Computed values

Al2InGaTe2Se2 (C2) was studied in MACE-MPA-0 (machine-learned potential) (remark: doubtful: the cell and its end members may not have kept one structure), where its mixing energy relative to In<sub>3</sub>GaTe<sub>2</sub>Se<sub>2</sub> and Al<sub>3</sub>GaTe<sub>2</sub>Se<sub>2</sub> in the C2 structure equals -61.09 meV/atom.